First-principles data

[PBEsol] orthorhombic Mg5ZnO6 (Cmmm, #65): volume = 9.4 Å³ per atom
[PBEsol] monoclinic Cs2AuCuO2 (C2/m, #12), (010) face, 5.8 Å film: calculated smallest direct gap = 0.929 eV
[PET-OMAD-S (machine-learned potential)] TaSTe (I-4m2), (001) surface, 15.7 Å film (remark: doubtful): surface energy = 0.46 J/m²
[LDA] AuIn2 (Fm-3m), (111) surface, 15.5 Å film: density of states within about 0.2 eV of the Fermi level = 0.399 states/eV per atom